compound	space group	case	method	remark	workfunction [eV]	measured
orthorhombic perovskite VScO3	-	(001) slab, 10.0 Å thick film	GAM	-	3.67	-
Ga2MoTi3	P4/mmm, tetragonal	(110) slab, 6.8 Å thick film	HSEsol	-	4.65	-
tellurium	Pm-3m, cubic	(111) slab, 10.9 Å thick film	r2SCAN+D3(BJ)+SOC	doubtful	5.41	Te (hexagonal, P3121): work function 4.95 eV
AlInSc	-	(11-20) thin film, thickness ~14 Å, Mg replacing the outermost Al atoms	PBEsol	-	4.14	-
Ti4CO5	C2/m, monoclinic	(100) slab, 18.3 Å thick film	LDA+U	-	3.51	-
PdGeBi	C2/m	(001) surface, 15.0 Å film	PBEsol	doubtful	4.12	-
In3Pd2Hf3	P-62m, hexagonal	(10-10) slab, 19.3 Å thick film	r²SCAN	-	4.18	-
GaPdLa	P-62m, hexagonal	(10-10) slab, 18.6 Å thick film	PBEsol	-	2.58	-
Ca2LaIr	Pnma	(001) surface, 9.8 Å film	PBEsol	-	2.72	-
Mo3Nb2Ti	P4/mmm, tetragonal	(110) slab, 9.0 Å thick film	PBEsol	-	4.56	-
Zn2SnSb2	I4cm, tetragonal	(100) slab, 12.5 Å thick film	HSE06	-	5.12	-
InGeTe2	R-3m, rhombohedral	(11-20) slab, 4.3 Å thick film	LDA	doubtful	4.57	-
scandium monochloride	R-3m, rhombohedral	two-dimensional crystal, layer count 3	r2SCAN+D3(BJ)	-	4.43	-
MoRh3Al2	P4/mmm	(110) surface, 8.1 Å film	r2SCAN+rVV10	-	4.77	-
BaMo3Se3	P63/m	(0001) surface, 11.2 Å film	HISS	-	3.06	-
AgRu5Y6	-	(001) thin film, approximately 7 Å thick, {110} in cubic notation, with iron replacing the outermost ruthenium	LDA	-	3.06	-